Computed values

| Formula | Space group | Case | Functional | Remark | Result |
|---|---|---|---|---|---|
| amorphous In-Ga-Zn oxide (In:Ga:Zn = 3:2:1) | - | O atom (bonded to 3 In; 2.86 Å from the defect) at an O vacancy (charge +2; the missing O was bonded to 2 In and 1 Ga; nearest metals In at 2.2 Å, Ga at 2.3 Å, In at 2.6 Å, In at 3.0 Å and Ga at 3.4 Å) | DFT (r2SCAN) | not checked against measurements; a learned potential made the glass; without the cell's charged background, about 0.2 eV higher per unit of positive charge; with the core hole its sign may differ | initial-state O 1s binding energy relative to the average for oxygen in the defect-free film 0.36 eV; initial-state O 1s core-level binding energy shift relative to the same atom in the defect-free structure 0.39 eV |
| InGaZnO4 in a low-density amorphous state at 5.24 g/cm³ | - | Ga atom (bonded to 4 O; 3.42 Å from the defect) at interstitial H (charge -1; as a hydroxyl; nearest metals Ga at 2.5 Å, Ga at 2.7 Å, In at 2.7 Å, Ga at 3.3 Å and Zn at 3.3 Å) | HSE06 on r2SCAN geometries | such values missed their lab check; a learned potential made the glass; metals trap two of the electrons, and in HSE06 such forms are almost never as stable as charge +1; includes a lasting rearrangement of the glass | ⁷¹Ga C_Q 15.3 MHz |
| C2H5 on CsCl-type RuSi(110) terminated by both Ru and Si | - | - | rev-vdW-DF2 | - | q_ads (Bader) -0.60 e; ΔΦ_ads at an area of 0.97 nm² per adsorbate -0.26 eV; top harmonic vibrational frequency of the adsorbed species 2984 cm-1 |
| an isolated pair of neutral Fe and I atoms | - | lowest electronic state found, relative to the separate atoms | scalar-relativistic r2SCAN | not checked against measurements | V(r = 1.3 Å) 43.31 eV; V(r = 1.4 Å) 27.23 eV; V(r = 1.5 Å) 16.70 eV; V(r = 1.6 Å) 9.726 eV; V(r = 1.8 Å) 2.000 eV; V(r = 2 Å) -1.313 eV |
| AlN (wurtzite), Y content 8.33% of cation sites | - | (0001) film at 0% biaxial strain, one quasi-random Al44Y4N48 cell | DFT (LDA) | not checked against measurements | a-axis lattice constant 3.149 angstrom; c-axis lattice parameter 4.984 angstrom |
| gas-phase reaction Si(OiPr)4 → Si(OH)(OiPr)3 + propene | - | - | ωB97M-V//PBE0-D3(BJ) | not checked against measurements | molar enthalpy of reaction, Δ_rH_m, at 298 K 66.3 kJ mol⁻¹; Gibbs free energy of reaction at 298 K and 1 bar 7 kJ mol⁻¹; Gibbs free energy of reaction at 500 K and 1 bar -37 kJ mol⁻¹; Gibbs free energy of reaction at 700 K and 1 bar -80 kJ mol⁻¹ |
| wurtzite GaN | P63mc | Al on Ga's site next to a vacancy of Ga, charge -1, spin 1, about C1 symmetry | DD-PBE0 on HSE06 geometries | - | total net spin on aluminum atoms 0.00 electrons; total net spin on gallium atoms -0.02 electrons; total net spin on nitrogen atoms 2.02 electrons |
| polar orthorhombic (Pca21) HfO2 with La on 12.5% of the cation sites and W on 6.25% of the cation sites | - | stress-free, one quasi-random Hf26La4W2O64 cell, lowest unconstrained path found for polarization reversal in 32 formula units | r2SCAN+rVV10 | the saddle is unconfirmed | volume per cation at the transition state 36.05 Å3; computed energy gap (at the transition state) 3.19 eV |
| SiO2 | - | recoiling Si atom, α-quartz structure, bonded to 4 O, 180-atom cell at 0 K, kicked along [0.5 0.5 -1 -0.51], 36° from pointing at a bonded neighbour, on a line that passes 0.7 Å from the O atom 3.4 Å ahead, one trajectory after a recoil of 39.1 eV | r2SCAN molecular dynamics | - | distance of the primary knock-on atom (PKA) from its initial position at 3.43 fs 0.54 angstrom; distance of the primary knock-on atom (PKA) from its initial position at 4.85 fs 0.73 angstrom; distance of the primary knock-on atom (PKA) from its initial position at 7.2 fs 1.00 angstrom; distance of the primary knock-on atom (PKA) from its initial position at 10.96 fs 1.38 angstrom; distance of the primary knock-on atom (PKA) from its initial position at 16.38 fs 1.86 angstrom; distance of the primary knock-on atom (PKA) from its initial position at 24.28 fs 2.33 angstrom |
| dissociative electron ionisation of an isolated Mo(O)H molecule into MoO⁺, atomic hydrogen and 2 outgoing electrons | - | - | ωB97M-V//ωB97X-D3(BJ) | not checked against measurements; a ground state's spin is unsure | 0 K thermochemical limit for the reaction 10.53 eV |
| germanium-I | - | Mg on a lattice site (Mg_Ge) | DD-RSH-CAM | a further charge may be stable; a charge may not be stable; this method missed its lab check | lower end of the stable charge-state range -2 e |
| gas-phase reaction TaCl4(OSiMe3) → TaCl4 + OSiMe3 | - | - | a collision-limit estimate on CCSD(T)//PBE0-D3(BJ) | not checked against measurements | common logarithm of an upper bound on the high-pressure-limit rate constant in s⁻¹ at 200 °C -33.4; common logarithm of an upper bound on the high-pressure-limit rate constant in s⁻¹ at 300 °C -24.1; common logarithm of an upper bound on the high-pressure-limit rate constant in s⁻¹ at 400 °C -17.6 |